We ran rev-vdW-DF2 on monoclinic PtSe3TeZr (Cm) (P = 1.5 GPa) and found that its computed E_gap is 0.00 eV.

When orthorhombic Al4Cu2Ni (Cmmm) (with the lattice vectors of IrCu2Al4) is calculated with HSEsol, the computed E_gap is 0.00 eV.

When TaPt2Se3Te3 (Cm) (at 2 GPa) is calculated with HISS, the computed E_gap is 0.00 eV.

We ran PBEsol on monoclinic BaIn4O8Pb (Pm) and found that its computed E_gap is 2.02 eV.

When tetragonal Ag2LiSe4Ta (I-4) (-1.5% strain applied along the [100] axis) is calculated with HSE06, the computed E_gap is 2.00 eV.

When orthorhombic CO2 (Cmce) (P = 2 GPa) is calculated with SOGGA11, the computed E_gap is 7.19 eV.

When orthorhombic Ag2S2SeSi (Imm2) is calculated with HSE06, the computed E_gap is 1.37 eV.

We ran r2SCAN on trigonal Co2P2Zr (P-3m1) and found that its computed E_gap is 0.00 eV.